DFT results

CoTaS4 in P21/m by r2SCAN+rVV10 → ΔH$_f$ -0.86 eV per atom
Ge$_2$InLaNdPt$_2$Sn in Immm, orthorhombic by r2SCAN meta-GGA (remark: 4f moments left out) → magnetic moment 0.00 μB/atom
CaPr$_2$Pt$_2$ in R$\bar{3}$, rhombohedral by r2SCAN meta-GGA (remark: 4f moments left out) → magnetic moment 0.00 μB/atom
MgVIr2 in Fm-3m by DFT (PBEsol) → atomic volume 13.9 Å^3/atom
Be$_3$HCO$_3$(OH) in P1, triclinic by DD-r2SCANH → computed bandgap energy 8.92 eV
SbTh in Pm$\bar{3}$m, cubic by r2SCAN meta-GGA → ΔH$_f$ -0.93 eV per atom
MoSi2-type PdZr$_2$(103) by r2SCAN+rVV10 → surface energy γ 1.84 J/m^2
rock-salt SeY by r2SCAN meta-GGA → magnetic moment 0.00 μB/atom
WSe$_2$–MoSe$_2$ alloy (20% MoSe$_2$) doped with Nb to 10^20.65 cm⁻³, grown at 1100 °C, anion share 0.75 and a hydrogen partial pressure of 10^−4 bar, with a post-growth anneal at 550 °C by HSE06 with PBEsol spin-orbit shift → acceptor ionisation energy 0.142 eV
GeO$_2$ grown in a hydrogen ambient (10^0 bar, 950 °C, anion share 1) with Al at a doping level of 10^15 cm⁻³ and given a post-growth anneal at 950 °C by HSE (33% exact exchange) defect energies in mass-action equations (remark: hydrogen from H2 or its compound with the anion, whichever gives it the lower chemical potential) → position of the Fermi level at 300 K 0.510 eV, chemical-potential supersaturation -1.63 eV
Ba$_3$O$_4$Ra in I$\bar{4}$3m, cubic by HSE06 hybrid DFT → computed minimum direct energy gap 3.24 eV
As$_3$BaMo$_4$ in P4/mmm, tetragonal by r2SCAN meta-GGA → computed bandgap energy 0.00 eV